Simulation summary

According to RPBE-D3//r²SCAN+rVV10, the W(CO)6/Si(100) adsorption system, bare p(2×2) substrate with buckled dimers (coverage 0.85 per nm², reacted: split into WC5O5 (on Si) and CO (on Si), 1 W-C bond opened) (remark: the same calculation in r2SCAN+rVV10 missed its lab check; other products may be lower) has an E_ads for reactive adsorption from the gas phase (negative if exothermic) of -1.36 eV.

At the r²SCAN+rVV10 level, Si2Cl6 on clean Ru(0001) (coverage 0.99 per nm², reacted: split into SiCl (on Ru), 3 × Cl (on Ru) and SiCl2 (on Ru), 1 Si-Si and 3 Si-Cl bonds opened) (remark: this method missed its lab check; other products may be lower) shows an E_ads for reactive adsorption from the gas phase (negative if exothermic) of -6.68 eV.

According to vdW-DF2, C2H5OH* on an otherwise adsorbate-free Ta(110) facet (coverage 0.81 per nm², reacted: split into C2H5O (on Ta) and H (on Ta), 1 O-H bond opened) (remark: the same calculation in r2SCAN+rVV10 missed its lab check; other products may be lower) has an E_ads for reactive adsorption from the gas phase (negative if exothermic) of -3.06 eV.

According to rev-vdW-DF2//r²SCAN+rVV10, HF on the pristine bixbyite Y2O3 (111) surface (coverage 0.52 per nm², reacted: split into F (on Y) and H (on O), 1 F-H bond opened) (remark: not checked against measurements) has an E_ads for reactive adsorption from the gas phase (negative if exothermic) of -2.82 eV.

According to vdW-DF2, Si2H6 on clean Pt(111) (coverage 0.94 per nm², reacted: split into 2 × SiH (on Pt) and 4 × H (on Pt), 4 Si-H and 1 Si-Si bonds opened) (remark: the same calculation in r2SCAN+rVV10 missed its lab check) has an E_ads for reactive adsorption from the gas phase (negative if exothermic) of -3.49 eV.

According to HSE06-D3//r²SCAN+rVV10, SiH2 on an a-SiO2 surface with an OH density of 4.1 nm⁻² (coverage 0.69 per nm², reacted: its Si on 1 O and 1 Si, inserted into a surface bond, and in the surface 1 Si-O bond opened) (remark: the same calculation in r2SCAN+rVV10 missed its lab check; one small patch, and a learned potential made the glass; the surface is metastable, as it has a lower form; other products may be lower) has an E_ads for reactive adsorption from the gas phase (negative if exothermic) of -3.23 eV.

At the HSE06-D3//r²SCAN+rVV10 level, HI adsorbed on hydroxylated α-Al2O3(0001), with 15.3 bridging OH per nm² (coverage 0.73 per nm², reacted: split into I (unbound) and H (on O), 1 I-H bond opened) (remark: not checked against measurements; other products may be lower) shows an E_ads for reactive adsorption from the gas phase (negative if exothermic) of -1.37 eV.

According to HSE06-D3//r²SCAN+rVV10, HfCp2Cl2 adsorbed on bare monoclinic WO3(001) (coverage 0.92 per nm², reacted: split into HfC10H10Cl (on O and W) and Cl (on W), 1 Hf-Cl bond opened) (remark: not checked against measurements; other products may be lower) has an E_ads for reactive adsorption from the gas phase (negative if exothermic) of -1.56 eV.

According to vdW-DF2, NF3 adsorbed at the bare (110) facet of RuAl (coverage 1.00 per nm², reacted: split into N (on Al and Ru) and 3 × F (on Al and Ru), 3 F-N bonds opened) (remark: the same calculation in r2SCAN+rVV10 missed its lab check; other products may be lower) has an E_ads for reactive adsorption from the gas phase (negative if exothermic) of -10.36 eV.

According to rev-vdW-DF2//r²SCAN+rVV10, AlMe3 adsorbed on β-Si3N4(0001) with 6.0 Cl and 6.0 NH per nm² (coverage 0.67 per nm², reacted: split into AlC2H6Cl (with Cl from the surface, unbound) and CH3 (on Si), 1 Al-C bond opened) (remark: not checked against measurements; counts from the monomer, though the vapour can be largely dimers; other products may be lower) has an E_ads for reactive adsorption from the gas phase (negative if exothermic) of -1.23 eV.

According to RPBE, NH2 on clean W(110) (coverage 0.88 per nm², reacted: split into NH (on W) and H (on W), 1 N-H bond opened) (remark: the same calculation in r2SCAN+rVV10 missed its lab check; other products may be lower) has an E_ads for reactive adsorption from the gas phase (negative if exothermic) of -4.20 eV.

At the rev-vdW-DF2//r²SCAN+rVV10 level, HCOOH adsorbed on hydroxylated monoclinic HfO2(-111), with 2.3 terminal OH, 2.3 bridging OH and 2.3 H2O per nm² (coverage 0.76 per nm², reacted: split into CHO2 (on Hf) and H (on O), 1 O-H bond opened) (remark: not checked against measurements; other products may be lower) shows an E_ads for reactive adsorption from the gas phase (negative if exothermic) of -1.45 eV.

According to ωB97M-V//r²SCAN+rVV10, atomic H adsorbed on Ge(100)-(2×1), with one OH and one H on each dimer, and every OH on the same side of the row (coverage 0.78 per nm², reacted: OH2 (with OH from the surface, unbound)) (remark: not checked against measurements; other products may be lower) has an E_ads for reactive adsorption from the gas phase (negative if exothermic) of -1.88 eV.

According to rev-vdW-DF2//r²SCAN+rVV10, ClF3 adsorbed on bare AlN(10-10) (coverage 1.08 per nm², reacted: split into Cl (on N) and 3 × F (on Al), 3 Cl-F bonds opened) (remark: not checked against measurements) has an E_ads for reactive adsorption from the gas phase (negative if exothermic) of -10.20 eV.

At the rev-vdW-DF2//r²SCAN+rVV10 level, HCl adsorbed on bare tetragonal SrTiO3(001) with TiO2 termination (coverage 0.83 per nm², reacted: split into Cl (on Ti) and H (on O), 1 Cl-H bond opened) (remark: not checked against measurements; the real surface's reconstruction is left out; other products may be lower) shows an E_ads for reactive adsorption from the gas phase (negative if exothermic) of -1.72 eV.

According to rev-vdW-DF2, WCl5 on the bare (010) surface of orthorhombic NiSi (Pnma, b the shortest lattice parameter) (coverage 0.89 per nm², reacted: split into WCl4 (on Ni and Si) and Cl (on Si), 1 W-Cl bond opened) (remark: not checked against measurements; the thin slab distorts; the surface is metastable, as it has a lower form; other products may be lower) has an E_ads for reactive adsorption from the gas phase (negative if exothermic) of -3.36 eV.

According to r²SCAN+rVV10, SiI4 adsorbed on bare Mo(110) (coverage 0.89 per nm², reacted: split into Si (on Mo) and 4 × I (on Mo), 4 I-Si bonds opened) (remark: this method missed its lab check) has an E_ads for reactive adsorption from the gas phase (negative if exothermic) of -9.50 eV.

According to r²SCAN+rVV10, HBr on clean Rh(111) (coverage 1.01 per nm², reacted: split into Br (on Rh) and H (on Rh), 1 Br-H bond opened) (remark: this method missed its lab check; other products may be lower) has an E_ads for reactive adsorption from the gas phase (negative if exothermic) of -2.50 eV.

At the vdW-DF2 level, SiH3Cl adsorbed at the bare (100) facet of TiN (coverage 0.86 per nm², reacted: split into SiH3 (on N and Ti) and Cl (on Ti), 1 Si-Cl bond opened) (remark: the same calculation in r2SCAN+rVV10 missed its lab check; other products may be lower) shows an E_ads for reactive adsorption from the gas phase (negative if exothermic) of -1.02 eV.

According to vdW-DF2, hexafluoroacetylacetone (enol) adsorbed on bare θ-TaN(0001), ending in Ta (coverage 1.12 per nm², reacted: split into C5HO2F6 (on Ta) and H (on Ta), 1 O-H bond opened) (remark: the same calculation in r2SCAN+rVV10 missed its lab check; the surface is metastable, as it has a lower form; other products may be lower) has an E_ads for reactive adsorption from the gas phase (negative if exothermic) of -5.42 eV.

According to RPBE-D3//r²SCAN+rVV10, atomic F adsorbed on GaN(0001), with H on three in four of the top Ga atoms (coverage 0.95 per nm², reacted: on 1 Ga, H2 came loose from the slab, and in the surface 2 Ga-H bonds opened and 1 H-H bond formed) (remark: not checked against measurements; the slab has an unscreened polarization field; other products may be lower) has an E_ads for reactive adsorption from the gas phase (negative if exothermic) of -3.32 eV.

According to r²SCAN+rVV10, HBr-adsorbed hydroxylated m-ZrO2 (-111) surface, 4.5 bridging OH groups/nm² (coverage 0.75 per nm², reacted: split into Br (on Zr) and H (on O), 1 Br-H bond opened) (remark: not checked against measurements; other products may be lower) has an E_ads for reactive adsorption from the gas phase (negative if exothermic) of -1.92 eV.

According to rev-vdW-DF2//r²SCAN+rVV10, WOCl4 on clean anatase TiO2(101) (coverage 0.86 per nm², reacted: split into WOCl3 (on O and Ti) and Cl (on Ti), 1 W-Cl bond opened) (remark: not checked against measurements; other products may be lower) has an E_ads for reactive adsorption from the gas phase (negative if exothermic) of -1.43 eV.

At the rev-vdW-DF2//r²SCAN+rVV10 level, F2 adsorbed on Si0.5Ge0.5(100)-(2×1), with one H on each dimer atom (coverage 0.82 per nm², reacted: split into 2 × F (on Si), 1 F-F bond opened) (remark: not checked against measurements; one random arrangement of the alloy) shows an E_ads for reactive adsorption from the gas phase (negative if exothermic) of -7.73 eV.